{"compound": "hexagonal SnAs", "space_group": "P63/mmc", "method": "r²SCAN", "formation enthalpy [eV per atom]": 0.0}
{"compound": "cubic LiCuRu4O8", "space_group": "F-43m", "system": "double counting: following, bands: r2scan, kelvin: 600", "method": "r2SCAN+DMFT at 600 K, paramagnetic, with an assumed rate for phonons", "DMFT resistivity at 600 K [micro-ohm cm]": 488}
{"compound": "orthorhombic TiNb", "space_group": "Cmmm", "system": "(011) facet", "method": "r²SCAN", "work function φ [eV]": 3.4}
{"compound": "cubic HgCo2O4", "space_group": "Fd-3m", "system": "temperature: 300, grain: 50", "method": "Boltzmann equation in PET-MAD, on a structure that the potential relaxed and DFT didn't", "off-diagonal share of the lattice thermal conductivity at 300 K in an MLIP-based BTE calculation [%]": 9.39, "relative contribution of four-phonon processes to the scattering of heat-carrying modes at 300 K, from the Boltzmann transport equation with a machine-learned potential [%]": 4.5, "phonon MFP at 50% of cumulative κ_L at 300 K from the Boltzmann transport equation with an MLIP [nm]": 9.4, "κ_lat (a axis, 300 K, MLIP-BTE) [W m-1 K-1]": 6.60, "lattice thermal conductivity along the b axis at 300 K from the Boltzmann transport equation with a machine-learning potential [W m-1 K-1]": 6.60, "c-axis lattice thermal conductivity at 300 K from the Boltzmann transport equation with a machine-learned potential [W m-1 K-1]": 6.60}
{"compound": "trigonal MgHfAgB3", "space_group": "P-3m1", "method": "r²SCAN", "average volume per atom [Å³/atom]": 12}
{"compound": "monoclinic ThHfZr4Ge2O16", "space_group": "P2", "method": "r²SCAN", "average volume per atom [Å³/atom]": 12}
{"compound": "orthorhombic ZnSc6S4", "space_group": "Cmcm", "method": "r²SCAN", "average volume per atom [Å³/atom]": 19}
{"compound": "monoclinic Cu2GeS3", "measured": "thermal conductivity 1.2 W/(m K) (polycrystal, 298 K)", "method": "r²SCAN", "κ_L along a at 300 K (BTE, r2SCAN) [W m-1 K-1]": 6.18, "lattice thermal cond. κ_latt ∥ b (T = 300 K, r2SCAN, Boltzmann eq.) [W m-1 K-1]": 5.95, "lattice contribution to the c-axis thermal conductivity at 300 K from Boltzmann transport theory at the r2SCAN level [W m-1 K-1]": 6.14, "phonon mean-free-path at a normalised accumulated thermal conductivity of 0.5 at 300 K (Peierls–Boltzmann equation, r²SCAN) [nm]": 136.5, "average lattice thermal conductivity κ_L at 300 K without isotope scattering (Boltzmann transport equation, r2SCAN) [W m-1 K-1]": 6.05, "r2SCAN BTE 4ph share of heat-carrying phonon scattering at T = 300 K [%]": 13.0}
{"compound": "Co3Se4", "space_group": "C2/m", "measured": "Co0.75Se (alloy, γ): formation enthalpy -71.4 kJ/mol (873 K result recalculated to 298 K with estimated heat capacity, isopiestic vapour pressure)", "method": "r2SCAN+rVV10", "formation enthalpy [eV per atom]": -0.3}
{"compound": "rhombohedral HfZrOsPdSb2", "space_group": "R3m", "system": "gap: HSE06, wavelength: 365, period: 100, width: 30, height: 150", "method": "Meep, on PBEsol with the gap of HSE06", "wire-grid polarizer extinction ratio at 365 nm [dB]": 51.5, "transmission of the wire grid at 365 nm [%]": 57}
{"compound": "gamma-CuI", "space_group": "F-43m", "system": "(100) facet", "method": "r2SCAN+rVV10", "remark": "may be polar", "specific surface energy [J m⁻²]": 1.1}
{"compound": "hexagonal Ni2Be5", "space_group": "P6/mmm", "method": "r²SCAN", "average volume per atom [Å³/atom]": 8}
{"compound": "monoclinic Cs3NaRe2N6", "space_group": "Cc", "method": "r²SCAN", "shear modulus [GPa]": 12, "E-modulus [GPa]": 30}
{"compound": "orthorhombic LuTe3", "space_group": "Cmcm", "method": "r2SCAN+rVV10", "remark": "with spin-orbit coupling", "E_hull (compound itself excluded from the hull) [meV per atom]": 34}
{"compound": "hexagonal AcZnIn", "space_group": "P63mc", "method": "r2SCAN+rVV10", "mass density [g/cm^3]": 8.09, "E_hull (compound itself excluded from the hull) [meV per atom]": -25, "cohesive energy [eV per atom]": 3.24, "electronic density of states at the Fermi level N(E_F) [per eV per atom]": 0.12}
{"compound": "monoclinic Ag2Ti2VO6(PO4)", "space_group": "P21", "method": "r2SCAN+rVV10", "formation enthalpy [eV per atom]": -2.4}
{"compound": "rhombohedral Ti6Fe7", "space_group": "R-3", "method": "r²SCAN", "formation enthalpy [eV per atom]": -0.2}
{"compound": "Al4GeSiTe2", "space_group": "P3m1", "method": "HSE06 with independent particles", "ion-clamped IPA dielectric constant computed on HSE06 bands": 9.54, "optical absorption coefficient at 248 nm (HSE06 bands) [per μm]": 159.50}
{"compound": "Ge2Po3O10", "space_group": "P-1", "method": "HSE", "calculated minimum direct energy gap [eV]": 3.74, "calculated energy gap including spin-orbit interaction [eV]": 2.81, "mass density [g/cm^3]": 7.75, "E_hull (compound itself excluded from the hull) [meV per atom]": 62}
{"compound": "trigonal ScGe3Te6", "space_group": "P312", "system": "spin-orbit: if heavy", "method": "Eliashberg theory (on r2SCAN's linear response, with PBEsol's spin-orbit correction)", "ξ_0 (clean limit, r2SCAN + any SOC correction) [nm]": 124, "λ × mean-squared phonon energy from r2SCAN (SOC correction included, if any) [meV²]": 107}
{"compound": "hexagonal Pd6SiSe2", "space_group": "P-62m", "system": "spin-orbit: if heavy", "method": "phonons alone in r2SCAN, at 300 K", "ρ_ph(300 K) from r2SCAN with any SOC correction [micro-ohm cm]": 113.97, "electronic mean free path ℓ at T = 300 K from r²SCAN, with any spin–orbit coupling correction included [nm]": 1.9}
{"compound": "double perovskite Sr2CuTeO6", "method": "r2SCAN+U", "formation enthalpy [eV per atom]": -2.1}
{"compound": "Ruddlesden-Popper SrLa2Al2O7", "system": "temperature: 300", "method": "Boltzmann equation in PET-MAD, on a structure that the potential relaxed and DFT didn't", "off-diagonal share of the lattice thermal conductivity at 300 K in an MLIP-based BTE calculation [%]": 7.19, "relative contribution of four-phonon processes to the scattering of heat-carrying modes at 300 K, from the Boltzmann transport equation with a machine-learned potential [%]": 6.7, "phonon MFP at 50% of cumulative κ_L at 300 K from the Boltzmann transport equation with an MLIP [nm]": 15.8, "κ_lat (a axis, 300 K, MLIP-BTE) [W m-1 K-1]": 9.83, "lattice thermal conductivity along the b axis at 300 K from the Boltzmann transport equation with a machine-learning potential [W m-1 K-1]": 9.83, "c-axis lattice thermal conductivity at 300 K from the Boltzmann transport equation with a machine-learned potential [W m-1 K-1]": 6.81}
{"compound": "rhombohedral Mg2Zr3H10", "space_group": "R-3m", "method": "GGA-PBEsol", "average volume per atom [Å³/atom]": 9}